Calculated properties

- KTi3O5N [Cmcm]: r2SCAN+rVV10 V/N 13.3 Å3/atom
- Hf$_6$OsTe$_2$ [P-62m, #189]: rev-vdW-DF2 V/N 20.9 Å3/atom